We ran PBE on the (11-20) surface of MgZnO2 (space group R3m) (9.8 Å film) and found that its ionization energy is 5.55 eV.
We ran r2SCAN+rVV10 on neutral interstitial F in zinc-blende SiGe (space group F-43m) (Ge-rich case, periodic cell with 32 atoms) and found that its formation enthalpy is -1.28 eV.